Calculated properties

RhIr (R-3m) was studied in DFT-r2SCAN, where its volume equals 14 Å³/atom. Within DFT-r2SCAN, Al3 Fe1 Pd2 Ti3 (P-62m) is found to have a volume of 15 Å³/atom.